Simulation summary

Formula, Symmetry, Method, Result
LaPtBi intermetallic, P6_3mc, r²SCAN+rVV10, ρλ along the worst axis 355 ×10⁻¹⁶ Ω m²
Hf3Co4Zn, R-3m, r²SCAN, ρλ along the worst axis 19.1 ×10⁻¹⁶ Ω m²; current spin polarization 77 %
SrRu2P2, I4/mmm, r²SCAN, ρλ along the worst axis 24.0 ×10⁻¹⁶ Ω m²
MoPd4Pt5, P4/mmm, r²SCAN, ρλ along the worst axis 19.3 ×10⁻¹⁶ Ω m²
FePd intermetallic, Pmma, r²SCAN, ρλ along the worst axis 12.0 ×10⁻¹⁶ Ω m²; current spin polarization 56 %
Na3Ba7Pd2, Cmmm, r²SCAN, ρλ along the worst axis 53.0 ×10⁻¹⁶ Ω m²
PrCo9Si4 (praseodymium cobalt silicide), I4/mcm, r²SCAN, ρλ along the worst axis 29.8 ×10⁻¹⁶ Ω m²; current spin polarization 95 %
La2NiSn intermetallic, Pnma, r²SCAN, ρλ along the worst axis 79.3 ×10⁻¹⁶ Ω m²